First-principles data

InVP2Cl2 in P-6m2
functional: DFT-LDA
density of states within about 0.2 eV of the Fermi level: 0.730 states/eV per atom